Simulation summary

| crystal | space group | system | functional | remark | surface energy [J/m²] |
|---|---|---|---|---|---|
| Ti2Nb2CN3 | P4mm | (110) surface, 6.5 Å film | r2SCAN meta-GGA | - | 1.42 |
| Ti6Al2C | Fm-3m | (111) surface plane, 18.9 Å thick film | DFT (PBEsol) | - | 2.07 |
| RbCaCl3 | P4/mbm | (101) surface, 8.7 Å film | DFT (PBEsol) | - | 0.32 |
| Sc4RhAu2Ag | R-3m | (10-10) surface, 5.4 Å film | HSE06 hybrid DFT | doubtful: it includes the strain energy of another functional's geometry | 1.35 |
| Zr2TiAl3 | P6_3/mmc | (10-10) surface plane, 9.3 Å thick film | BEEF-vdW | doubtful: it includes the strain energy of another functional's geometry | 1.72 |
| Ta5Mo | P-3m1 | (10-10) surface plane, 12.0 Å thick film | r2SCAN meta-GGA | - | 3.09 |
| CsCrSe2 | R-3m | (11-20) surface plane, 9.6 Å thick film | DFT (PBEsol) | - | 0.41 |
| InAl4P3Sb2 | R3m | (11-20) surface plane, 6.2 Å thick film | r2SCAN meta-GGA | - | 0.73 |
| Cu4ZrS4 | I-42m | (001) surface, 5.3 Å film | DFT-LDA | doubtful: it includes the strain energy of another functional's geometry | 0.51 |
| FeCo2Ni | R3m | (11-20) surface plane, 3.7 Å thick film | r2SCAN meta-GGA | - | 2.48 |
| Mg2AgAlS4 | I-42m | (100) surface, 14.2 Å film | DFT-LDA | doubtful: it includes the strain energy of another functional's geometry | 0.99 |
| NiBi (nickel bismuthide) | Cmcm | (100) surface plane, 5.5 Å thick film | PET-OMat-S (machine-learned potential) | - | 0.73 |
| Co4Pt3Ni | Immm | (010) surface plane, 3.7 Å thick film | MACE-MPA-0 (machine-learned potential) | - | 2.12 |
| In2GaP2Sb | Imm2 | (010) surface plane, 6.3 Å thick film | DFT (PBEsol) | - | 0.72 |
| W5Cr | C2/m | (110) surface plane, 8.9 Å thick film | DFT (PBEsol) | - | 4.06 |
| Fe2Ni5 | C2/c | (001) surface plane, 12.7 Å thick film | r2SCAN meta-GGA | - | 2.60 |